{"compound": "amorphous HfO₂ with a surface OH density of 6.7 nm⁻²", "system": "surface Hf atom (bonded to 6 O, and to F of the adsorbate; 3.3 Å below the adsorbate-free surface's top heavy atom) beside intact adsorbed SiMe3F, at a coverage of 0.84/nm²", "method": "r2SCAN ΔSCF on r2SCAN+rVV10 geometries", "remark": "its lab check passed, but had no case like this; one small patch, and a learned potential made the glass; its calibration, in a metal, may not carry over; less sure for a transition metal in a compound", "Hf 4f7/2 binding energy (referenced to the vacuum level of the adsorbate-free surface, calibrated to one measured line) [eV]": 20.85}
{"compound": "bare Pt(111)", "system": "Hf atom (in C6H18HfN3; bonded to 3 N, and to 3 Pt of the surface) of the adsorbed product of the step Hf(NMe2)4 → Hf(NMe2)3* + NMe2*, coverage 0.94 per nm²", "method": "RPBE ΔSCF on r2SCAN+rVV10 geometries", "remark": "its lab check passed, but had no case like this; the program warned about the relaxation's electronic state; its calibration, in a metal, may not carry over; the product may have lower forms; less sure for a transition metal in a compound", "Hf 4f7/2 core-level binding energy relative to EF (calibrated against one experimental peak) [eV]": 14.92}